| formula | symmetry | functional | αc (300 K, MLIP) [10⁻⁶/K] | observed |
|---|---|---|---|---|
| tetragonal lanthanum niobium oxide (LaNbO4) | I41/amd, no. 141 | a learned potential, quasi-harmonic to first order, on a structure that the potential relaxed and DFT didn't | 8.3 | LaNbO4 (fergusonite, C2/c): linear thermal expansion coefficient = 17.3 10⁻⁶/K (298 to 773 K, undoped, from unit cell expansion, HT-XRD) |
| orthorhombic SiP2 | Pmc21, no. 26 | a learned potential, quasi-harmonic to first order, on a structure that the potential relaxed and DFT didn't | 4.7 | - |